Formula & Theory & Remark & Minimum energy thermochemically required for the reaction at 0 K [eV] \\
\hline
EI fragmentation pathway CaO + e⁻ → Ca⁺ + O + 2e⁻ (gas phase) & r2SCAN-D4//ωB97X-D3(BJ) & not checked against measurements & 10.54 \\
gas-phase dissociative ionization e⁻ + SiCpCl3 → SiCl3⁺ + Cp + 2 e⁻ & ωB97M-V//ωB97X-D3(BJ) & not checked against measurements & 11.00 \\